DFT results

Crystal, Symmetry, System, Theory, Remark, Result, experimental value
delta-TaN, -, -, DFT-r2SCAN, -, density of states within about 0.2 eV of the Fermi energy 0.403 states/eV per atom; average band velocity magnitude at EF 9.928 10⁵ m/s; polycrystalline shear modulus in the Voigt-Reuss-Hill approximation 116.4 GPa; Hill Young's modulus EH 314.6 GPa; c11 758.3 GPa; c12 150.9 GPa, TaN (hexagonal): Young's modulus = 590 GPa
YbCo2Ga2, I4/mmm, -2% biaxial strain parallel to (001), DFT-r2SCAN, doubtful, unit-cell edge length a 3.938 Å; cell length c 10.07 Å; strain perpendicular to the (001) plane 2.534 %, -
CuGa3, Cmmm, -, DFT-PBEsol, -, average volume per atom 15.6 A^3/atom, -
Ba2LiAuIn4, Amm2, -, DFT-HSE06, -, calculated bandgap energy 0.00 eV, -